- orthorhombic Ag1 Al1 F5 K1 [#47]: DFT-PBEsol (remark: doubtful: the cell and its end members may not have kept one structure) excess enthalpy over a mechanical mixture of P4/mmm K2AlF5 and P4/mmm Ag2AlF5 -0.415 meV per atom